First-principles data

Crystal  Symmetry  System  Method  Remark  Result
amorphous oxide with a metal composition of In:Ga:Zn = 10:1:1  -  O atom (bonded to 2 In and 1 Ga; 3.45 Å from the defect) at an O vacancy (charge 0; the missing O was bonded to 4 In; nearest metals In at 1.5 Å, In at 1.9 Å, In at 2.4 Å, In at 2.6 Å and In at 3.7 Å)  LAK on r2SCAN geometries  such values missed their lab check; a learned potential made the glass; includes a lasting rearrangement of the glass; the sign means little, as η is near 1  nuclear quadrupole coupling constant C_Q of ¹⁷O 3.60 MHz
Ti₂AlC  No. 194  vacancy-assisted Cr migration, replacing aluminum, with an aluminum-site vacancy as its partner  optB86b-vdW on r2SCAN geometries  not checked against measurements; activation energies built on it missed their lab check  migration barrier within the (001) plane 0.79 eV; highest transition-state energy among the impurity hops, referenced to the ground-state impurity–vacancy complex 0.53 eV
cubic GaAs  -  Wᵢ center, charge +3, spin 3/2, about Td symmetry, nucleus: Ga with 4 As at 2.43 to 2.51 Å, 4.73 Å from the atom with the most spin, mean of 12 alike  DD-PBE0 on HSE06 geometries  the isotropic part lacks core polarization  ⁶⁹Ga isotropic hyperfine coupling 3.43 MHz; anisotropic part (A∥ − a_iso)/2 of the ⁶⁹Ga hyperfine interaction 0.47 MHz
interfacial diffusion of Pd along the Ti-terminated Cu(111)–TiN(111) coincidence boundary  -  4:3 heterointerface supercell, azimuthal angle 30°, misfit strain of -2.4% and -2.4% accommodated in TiN  r²SCAN  this method missed its lab check; an idealized interface; may depend on the cell's width  minimum activation energy over directions, referenced to bulk diffusion -0.48 eV; segregation-corrected activation energy difference, Q_gb + E_seg − Q_bulk (easiest direction) -0.74 eV
the reaction CHNH* → HCN* + H* on Al-terminated Ni2Al3(10-11)  -  -  harmonic transition-state theory on RPBE//rev-vdW-DF2  -  log10(k_1/s⁻¹), forward step, T = 200 °C -4.5; log10(k_1/s⁻¹), forward step, T = 300 °C -1.3; log10(k_1/s⁻¹), forward step, T = 400 °C 0.9; log10 of the backward rate constant in site⁻¹ s⁻¹ at 300 °C and unit coverages -1.0
elementary step Co(CH₂CHCH₂)(CO)₃* → Co(CH₂CHCH)(CO)₃* + H* on the Si termination of CoSi₂(111) at 6.1 nm⁻² I precoverage  -  cell cross-section 1.49 nm^2  RPBE//rev-vdW-DF2  the barrier may be far too high, as the path may not begin at the reactant's lowest pose; the layer rearranges into a higher form than its reference, and a lower one may exist; the search may have missed a lower arrangement of the layer; it binds differently on the clean surface  TS energy shift, covered minus clean surface, gas-referenced 1.92 eV
the aqueous oxidation of the Si-Si bond of SiF2-Si on an edge of a ten-atom cage cut from silicon and capped with H, as on a (100) face (a cluster model of silicon) by H2O2 with HCl  -  3 further explicit waters, etchant at 1 mol/L, its parts already together, multistep oxidation  PBE0-D3(BJ)/SMD//B3LYP-D4  this method missed its lab check  ΔG of the reactant complex vs. separated reactants (25 °C) 28.8 kJ mol⁻¹; free energy ΔG of the reaction intermediate referenced to infinitely separated reactants (adduct, 25 °C) 66.6 kJ mol⁻¹; Gibbs energy of the second transition state relative to the separated reactants (2 Si-O bonds form, Si-Si breaks, O-O breaks and H transfer, 25 °C) 71.3 kJ/mol; Gibbs free energy change from the separated reactants to the product complex at 25 °C -474.4 kJ mol⁻¹
CdS  No. 216  under (111)[11̄0] shear, all other stress components relaxed  r²SCAN  -  shortest interatomic distance d(Cd–S) at the highest stress for pairs that were neighbours before straining 2.54 Å; maximum Cd–S bond length at peak stress (bonds as defined in the unstrained crystal) 2.59 Å
amorphous Ga-Zn oxide (Ga:Zn = 5:1)  -  Ga atom (bonded to 4 O; 3.61 Å from the defect) at an O vacancy (charge +2; the missing O was bonded to 3 Ga; nearest metals Ga at 1.9 Å, Ga at 2.6 Å, Ga at 2.8 Å, Ga at 3.0 Å and Ga at 3.0 Å)  HSE06 on r2SCAN geometries  such values missed their lab check; a learned potential made the glass; includes a lasting rearrangement of the glass  ⁷¹Ga QCC (C_Q) 18.9 MHz
zinc-blende AlSb  -  Liᵢ center, at the chemical-potential limit giving the lowest formation energy, Δμ(Li) = -0.85 eV (elemental reference)  r2SCAN+rVV10 with HSE06 band edges  a lower state may be missing; not checked against measurements  defect formation energy at the valence band maximum (q = +1) -0.37 eV; ΔH_f (E_F = E_VBM + E_g/2) 0.50 eV
TaI₅* + H* → TaI₄* + HI* on TaSi₂(101̄2) (Si termination, precovered with 13.8 H per nm²)  -  cell cross-section 1.53 nm^2  r2SCAN+rVV10//rev-vdW-DF2  the same calculation in rev-vdW-DF2 missed its lab check on clean surfaces' barriers; the surface itself rearranges; the layer rearranges into a higher form than its reference, and a lower one may exist; the clean surface was searched harder than the layer; only an estimate, as no saddle converged; it binds differently on the clean surface; the clean surface's value is doubtful  TS energy shift, covered minus clean surface, gas-referenced 1.26 eV
La-doped polar orthorhombic HfO₂ (Pca2₁) with La on 12.5% of cation sites, compensating vacancies on 3.12% of O sites, and the dopants filling adjacent cation planes normal to b in turn  -  fully relaxed Hf₂₈La₄O₆₂ supercell, single-domain, x_1 along the long axis and x_3 along P, with P referenced to fluorite  LDA  not checked against measurements  elastic tensor component C11 336 GPa; elastic tensor component C22 363 GPa; elastic tensor component C33 357 GPa; elastic tensor component C23 130 GPa; elastic tensor component C13 147 GPa; elastic tensor component C12 159 GPa